Computed values

## Y5IrIn4 [P4/mmm]
DFT-r2SCAN results
second-order elastic constant C11: 88.8 GPa
second-order elastic constant C12: 60.3 GPa
second-order elastic constant C13: 60.4 GPa
second-order elastic constant C33: 86.5 GPa
second-order elastic constant C44: 49.1 GPa
second-order elastic constant C66: 42.6 GPa